Simulation summary

| Formula | Case | Method | Remark | Result |
|---|---|---|---|---|
| α-cristobalite SiO2(101) with a surface OCH3 density of 4.9 nm⁻² | etch step (*O)3Si(OCH3) + HCl(g) → (*O)2SiCl(OCH3) + *OH (HCl breaking the Si-O back bond), 1.63 nm² supercell | RPBE//r2SCAN+rVV10 | r2SCAN+rVV10 missed its lab check on barriers | activation barrier relative to the adsorbed reactants 1.92 eV; barrier height relative to the separated reactants 1.92 eV; backward activation energy E_a,b -0.10 eV; overall activation energy (maximum energy increase from any state to any subsequent state) 2.02 eV |
| hydroxylated hexagonal La2O3(0001) (10.0 OH nm⁻²) | reaction O-H* + O-Zr(C5H5)(NMe2)2* → (O)2Zr(C5H5)(NMe2)* + HNMe2 (later ligand exchange; following O-H* + ZrCp(NMe2)3 → O-Zr(C5H5)(NMe2)2* + HNMe2; the grafted Zr is bonded to one O and one OH of the surface), surface cell area 1.20 nm² | HSE06-D3(BJ)//r2SCAN+rVV10 | r2SCAN+rVV10 missed its lab check on barriers; may be largely strain; other bonds change too | forward barrier from the beginning of the reaction path 0.27 eV; backward barrier from the adsorbed products 0.41 eV |
| H-covered Si0.5Ge0.5(100) surface (2×1, 1 H on each dimer atom) | etch step (*Ge)(*Si)GeF2 + HF(g) + H2O(g) → (*Si)GeF3 + *GeH + H2O(g) (HF breaking the Ge-Ge back bond, with H2O as the proton's relay; once the site has reacted with 1 HF), the Ge atom with initial neighbours F 1.75 Å, F 1.77 Å, Si 2.39 Å, Ge 2.42 Å, cleaving its 2.42 Å bond, 1.22 nm² slab cell | rev-vdW-DF2//r2SCAN+rVV10 | r2SCAN+rVV10 missed its lab check on barriers; one random arrangement of the alloy | activation barrier relative to the adsorbed reactants 1.72 eV; barrier height relative to the separated reactants 0.79 eV; backward barrier from the surface-bound products 1.07 eV |
| 3C-SiC(001)-2×1 with the rest of the surface covered by H | reaction F* + H* → HF(g) (recombinative desorption) at the two atoms of one dimer (Si-F and Si-H), surface cell area 1.52 nm² | r2SCAN+rVV10 | this method missed its lab check on barriers; no saddle was found | barrier height 4.41 eV |
| H-passivated Ge(100)-(2×1), each dimer atom bonded to one H | reaction Ge-H* + ZrCl4 → Ge-Cl* + ZrHCl3 (ligand's swap with surface hydrogen), surface cell area 1.28 nm² | RPBE//r2SCAN+rVV10 | not checked against measurements | activation barrier relative to the adsorbed state 0.96 eV; transition state energy with respect to the isolated reactants 1.46 eV; backward barrier from the adsorbed products 0.04 eV; energetic span δE, max(E_j − E_i) with state j after state i, desorption included 1.46 eV |
| a-GeSe2 | reaction Se-Se + H2S → Se-SH + H-Se of one molecule with one Se-Se bond, at one 2.34 Å bond picked for a low transition state and for a low product, with the attacked Se bonded to 1 Se and 1 Ge, and the leaving Se to 1 Se and 1 Ge at an angle of 101° to the bond | PBE0-D3(BJ) on r2SCAN+rVV10 geometries | barely checked against measurements; a learned potential made the glass; other bonds change too; probably about 0.2 eV too low, to judge by coupled cluster on molecules; a higher saddle may lie on the way | activation energy relative to the molecule's lowest-energy state next to the bond 1.31 eV |
| fluorine-terminated bixbyite-type In2O3(111) with a F surface density of 3.4 nm⁻² | ligand transfer F* + Al(CH3)3 → CH3* + AlF(CH3)2, which hands CH3 to a top In atom (originally bonded to 3 O and 3 F; already with 1 CH3 in place of as many F), surface unit cell of 1.78 nm² | ωB97M-V//r2SCAN+rVV10 | r2SCAN+rVV10 missed its lab check on barriers; a higher saddle may lie on the way; other bonds change too; the barrier may be largely the molecule's release from another site; the reagent may bind far more strongly at the surface's O | activation barrier relative to the adsorbed state 1.32 eV; highest overall barrier between any state and a later state, with the desorption step counted 2.53 eV |
| adsorbate-free anatase TiO2(101) | reaction SiH3* → SiH2* + H* (further dissociation; following SiH3(NiPr2) → SiH3* + NiPr2*; the grafted Si is bonded to one O of the surface), surface cell area 1.16 nm² | ωB97M-V//r2SCAN+rVV10 | not checked against measurements | barrier height 0.92 eV; ΔE‡_rev 0.07 eV |
| (100)-oriented NiO with a clean surface | etch step COF2(g) → COF (on 1 Ni and 1 O) + F (on 2 Ni), with the surface's Ni-O parted (COF2 breaking its C-F bond), surface unit cell of 1.38 nm² | rev-vdW-DF2//r2SCAN+rVV10 | not checked against measurements; a higher saddle may lie on the way; a lower path may exist; no Hubbard U; the path starts from an adduct; the saddle covers only a later part of the step; the saddle covers only part of the step; the saddle may be that of another motion | activation barrier relative to the adsorbed state 0.33 eV; TS energy relative to separated reactants -0.52 eV; activation barrier in the reverse direction 0.16 eV |
| hydroxylated wurtzite ZnO(0001), OH_br density = 5.6 nm⁻² (br = bridging) | reaction O-Sn(OMe)3* + H2O → O-Sn(OH)(OMe)2* + MeOH (co-reactant's ligand exchange; following O-H* + Sn(OMe)4 → O-Sn(OMe)3* + MeOH; the grafted Sn is bonded to one O and one OH of the surface), surface cell area 1.08 nm² | HSE06-D3(BJ)//r2SCAN+rVV10 | r2SCAN+rVV10 missed its lab check on barriers; a higher saddle may lie on the way; the barrier may be largely the molecule's release from another site; the polar slab has an unscreened field | activation barrier relative to the adsorbed state 0.94 eV; transition state energy with respect to the isolated reactants -0.28 eV; backward barrier from the adsorbed products 0.31 eV; energetic span δE, max(E_j − E_i) with state j after state i, desorption included 1.19 eV |
| (10-10) surface of GaN with one OH bonded to each outermost gallium atom and one H to each outermost nitrogen atom | etch step *Ga + *NH + HF(g) + H2O(g) → *Ga-F + *NH-H + H2O(g) (HF splitting its H-F bond over Ga and NH, with H2O as the proton's relay), 0.99 nm² supercell | r2SCAN+rVV10 | not checked against measurements; a higher saddle may lie on the way; other bonds change too; the saddle may be that of another motion | activation barrier relative to the adsorbed reactants 1.05 eV; barrier height relative to the separated reactants -0.34 eV; reverse activation barrier measured from an intermediate state 1.33 eV |
| NH2/NH-terminated β-Si3N4(0001) (6.0 NH2/nm², 6.0 NH/nm²) | etch step (*N)SiF3 + COF2(g) → *N(COF) + SiF4(g) (COF2 breaking the last Si-N back bond; once the site has reacted with 2 HF; the site also has a dative bond), 1.50 nm² supercell | RPBE//r2SCAN+rVV10 | r2SCAN+rVV10 missed its lab check on barriers; a higher saddle may lie on the way; a lower path may exist; other bonds change too; the reference surface relaxed to a lower form; the saddle covers only a later part of the step | activation barrier relative to the adsorbed reactants 2.66 eV; barrier height relative to the separated reactants 2.74 eV; maximum energy increase from any state to any later state along the reaction path, counting desorption 2.74 eV |